| Formula | Symmetry | Theory | Calculated band gap [eV] |
|---|---|---|---|
| Y<sub>3</sub>RuAl<sub>3</sub>Si<sub>2</sub> | P-62m | r2SCAN meta-GGA | 0.00 |
| alpha-rubidium azide | I4/mcm | r2SCANh | 5.47 |
| CaCd<sub>2</sub>BeO<sub>4</sub> | I-42m | DD-r2SCANH with spin-orbit coupling | 3.68 |
| Sn<sub>4</sub>SiSe<sub>6</sub> | Cc | HSE06 hybrid DFT | 1.59 |